Calculations on ZnNiFe4O8 (F-43m, cubic) with r2SCAN+U yield a volumetric mass density of 5.23 g cm⁻³ and a decomposition energy ΔEd (compound minus competing phases) of 61 meV/atom. Experiment gives Zn0.5Ni0.5Fe2O4 (alloy, spinel, Fd-3m) a density of 5.35 g/cm³ (ceramic, 298 K, X-ray density, X-ray diffraction).
With r2SCAN, we obtain for triiron tetraselenide (C2/m, monoclinic) a volumetric mass density of 5.58 g cm⁻³, a cohesive energy per atom of 3.77 eV/atom and a N(EF) of 0.46 per eV per atom. When Fe3Se4 (C2/m) is measured, the density is 6.52 g/cm³ (monoclinic, pseudo NiAs type, powder, 293 K, X-ray density from cell, neutron diffraction).
Calculations on NiCoTe3 (P312, trigonal) with r2SCAN+rVV10 yield a volumetric mass density of 8.08 g cm⁻³, a decomposition energy ΔEd (compound minus competing phases) of 27 meV/atom, a cohesive energy per atom of 3.67 eV/atom and a N(EF) of 0.47 per eV per atom.
Calculations on Ti5Ge3 (P63/mcm, hexagonal) with r2SCAN yield a volumetric mass density of 5.92 g cm⁻³, a cohesive energy per atom of 5.13 eV/atom and a N(EF) of 0.551 per eV per atom.
Calculations on YNbF6 (P312) with r2SCAN yield a volumetric mass density of 3.56 g cm⁻³, a decomposition energy ΔEd (compound minus competing phases) of 100 meV/atom and a cohesive energy per atom of 5.68 eV/atom.
With r2SCAN, we obtain for Ba2Ag2WTe5 (P1) a volumetric mass density of 6.85 g cm⁻³, a decomposition energy ΔEd (compound minus competing phases) of 41 meV/atom, a cohesive energy per atom of 3.80 eV/atom and a N(EF) of 0.08 per eV per atom.
With r2SCAN+rVV10, we obtain for CdZn2TeSe2 (Imm2) a volumetric mass density of 5.62 g cm⁻³ and a cohesive energy per atom of 2.78 eV/atom.
With r2SCAN, we obtain for BaCoTe3 (P21/m, monoclinic) a volumetric mass density of 6.11 g cm⁻³, a decomposition energy ΔEd (compound minus competing phases) of 86 meV/atom, a cohesive energy per atom of 3.58 eV/atom and a N(EF) of 0.38 per eV per atom.
Calculations on Hf2Mn3Si (R-3m, rhombohedral) with r2SCAN yield a volumetric mass density of 10.09 g cm⁻³, a decomposition energy ΔEd (compound minus competing phases) of 60 meV/atom, a cohesive energy per atom of 4.91 eV/atom and a N(EF) of 0.67 per eV per atom.
With r2SCAN+rVV10, we obtain for RbNaS2 (P-62m, hexagonal) a volumetric mass density of 2.50 g cm⁻³, a decomposition energy ΔEd (compound minus competing phases) of 90 meV/atom and a cohesive energy per atom of 3.03 eV/atom.
With LAK, we obtain for Rb3Na2SiP3 (P21/c, monoclinic) a volumetric mass density of 2.85 g cm⁻³ and a decomposition energy ΔEd (compound minus competing phases) of 15 meV/atom.
Calculations on Ge2Te (Pmmn, orthorhombic) with r2SCAN+rVV10 yield a volumetric mass density of 5.63 g cm⁻³, a decomposition energy ΔEd (compound minus competing phases) of 118 meV/atom, a cohesive energy per atom of 3.47 eV/atom and a N(EF) of 0.12 per eV per atom.
Calculations on NiMoCl6 (R-3, rhombohedral) with r2SCAN+U+rVV10 yield a volumetric mass density of 3.61 g cm⁻³ and a decomposition energy ΔEd (compound minus competing phases) of 59 meV/atom.
Calculations on FePtInO5 (Cm, monoclinic) with r2SCAN+U yield a volumetric mass density of 8.27 g cm⁻³ and a decomposition energy ΔEd (compound minus competing phases) of 80 meV/atom.
Calculations on FeRh2 (I4/mmm) with r2SCAN yield a volumetric mass density of 10.87 g cm⁻³, a decomposition energy ΔEd (compound minus competing phases) of 77 meV/atom, a cohesive energy per atom of 5.26 eV/atom and a N(EF) of 0.85 per eV per atom.
With r2SCAN, we obtain for ScRuSn2 (Cmcm, orthorhombic) a volumetric mass density of 6.70 g cm⁻³, a decomposition energy ΔEd (compound minus competing phases) of 32 meV/atom, a cohesive energy per atom of 4.67 eV/atom and a N(EF) of 0.20 per eV per atom.